- ScCoPtIn (space group F-43m, No. 216): r2SCAN PDOS(E_F) of scandium 3d orbitals per eV per atom of Sc 0.40, PDOS(E_F) of cobalt 3d orbitals per eV per atom of Co 0.18, PDOS(E_F) of platinum 5d orbitals per eV per atom of Pt 0.11, PDOS(E_F) of indium 5s orbitals per eV per atom of In 0.027, PDOS(E_F) of indium 5p orbitals per eV per atom of In 0.23
- Sc3Rh2Al (space group P4/mmm, No. 123): r2SCAN worst-axis ρ_0λ 24.5 ×10⁻¹⁶ Ω m²
- MgInAl (space group C2/m, No. 12): r2SCAN V_zz at the Mg nucleus 0.09 ×10²¹ V/m², (V_xx − V_yy)/V_zz at the Mg site 0.01, magnitude of C_Q(Mg) 0.425 MHz, Mg NQR frequency ν_NQR (highest line) 0.127 MHz, V_zz at the In nucleus -4.36 ×10²¹ V/m², (V_xx − V_yy)/V_zz at the In site 0.01
- K2Mg3S4 (space group P2/c, No. 13): HSE06 calculated band-gap energy 4.21 eV
- MnCoSi (space group P-62m, No. 189): r2SCAN real part ε_1 of the complex permittivity for 633 nm light 12, ε″(633 nm) 25
- Mg4Pt3Ag (space group R-3m, No. 166): r2SCAN plasma frequency ω_p 6.70 eV, RMS Fermi velocity 9.52 ×10⁵ m/s, ρ_0 × λ 10.7 ×10⁻¹⁶ Ω m², minimum unscreened plasma frequency 6.63 eV, largest principal value of ω_p 6.74 eV, resistivity × MFP along the best axis 10.6 ×10⁻¹⁶ Ω m²
- TcSbO2F8 (space group P21/c, No. 14): r²SCAN+rVV10 shifted to the HSE06 gap energy at which direct absorption first reaches 1 per micrometre 5.05 eV, calculated absorption edge offset above E_g 0.03 eV, energy at which direct absorption first reaches 10 per micrometre 5.26 eV, direct absorption coefficient at 589 nm 0.00 per μm, ideal solar cell efficiency η (thickness L = 0.5 μm, direct absorption) 0.0 %
- MgNiB4 (space group Cmmm, No. 65): r2SCAN worst-axis ρ_0λ 27.0 ×10⁻¹⁶ Ω m²
- CaZrNi2As2 (space group P63/mmc): r2SCAN ⟨q_Bader⟩(Ca) 1.42 e, ⟨q_Bader⟩(Zr) 1.71 e, ⟨q_Bader⟩(Ni) -0.48 e, ⟨q_Bader⟩(As) -1.09 e
- Ba7Te5Se (space group Cmcm, No. 63): r²SCAN+rVV10 total m_s (with SOC) 0.95 μB per formula unit
- C6H10O5 (space group C2, No. 5): r²SCAN+rVV10 ⟨q_Bader⟩(C) 0.60 e, ⟨q_Bader⟩(H) 0.23 e, ⟨q_Bader⟩(O) -1.19 e
- CaIn3Bi2 (space group C2/c, No. 15): r²SCAN+rVV10 hyperbolic bandwidth 0.00 eV, average interband contribution to Im(ε) in the 800–2500 nm range 74
- TiMoB4 (space group Immm, No. 71): r2SCAN Im ε_inter at ħω = 0.5 eV 57, Im ε_inter at ħω = 0.75 eV 49, Im ε_inter at ħω = 1 eV 66, Im ε_inter at ħω = 1.25 eV 44, Im ε_inter at ħω = 1.5 eV 29, Im ε_inter at ħω = 2 eV 19
- Zr4Zn2O (space group C2/m, No. 12): r2SCAN modulus of rigidity 71.5 GPa, Young's modulus 182 GPa, Poisson's ratio 0.27, density ρ 6.92 g/cm3, incompressibility K 131 GPa, universal anisotropy index (5G_V/G_R + K_V/K_R − 6) 0.28
- Sc2Zr2CBi2 (space group I4/mmm): r2SCAN V_zz at the Sc nucleus -5.31 ×10²¹ V/m², (V_xx − V_yy)/V_zz at the Sc site 0.00, magnitude of C_Q(Sc) 28.2 MHz, Sc NQR frequency ν_NQR (highest line) 6.05 MHz, V_zz at the Zr nucleus -26.8 ×10²¹ V/m², (V_xx − V_yy)/V_zz at the Zr site 0.08
- NaTl2MnBr6 (space group P-1, No. 2): r²SCAN+U+rVV10 density-of-states mass of conduction electrons 2.9 m0, effective density of states in the conduction band at 300 K 1.3e+20 cm⁻³, spacing of the two lowest conduction bands in the spin channel of the CBM 3.55 eV, spin splitting between the conduction band edges 2.81 eV, m_h 2.3 m0, effective hole mass for density of states calculations 4.1 m0